Simulation summary

At the SevenNet-l3i5 (machine-learned potential) level, Ti<sub>2</sub>Nb<sub>2</sub>MoNi (P4mm, No. 99) (+3% biaxial strain in the (110) plane, other dimensions held) shows a strain-induced change in total energy of 27.89 meV/atom and a mean in-plane stress (negative in compression) of 8.714 GPa.

At the LDA level, HfGeSeTe<sub>3</sub> (Cmc2<sub>1</sub>, No. 36) shows a computed bandgap energy of 0.40 eV.

According to SCAN+rVV10, C<sub>2</sub>N<sub>4</sub>O<sub>4</sub>S<sub>3</sub> (C2/c, No. 15) (at 4.5 GPa) has an electron band mass of 2.25 m₀.

According to r2SCAN+D3(BJ), C<sub>12</sub>H<sub>6</sub>Se<sub>6</sub> (C2/c, No. 15) (at 6 GPa) has a lowest optical phonon frequency at Γ (imaginary shown as negative) of 55.38 cm-1.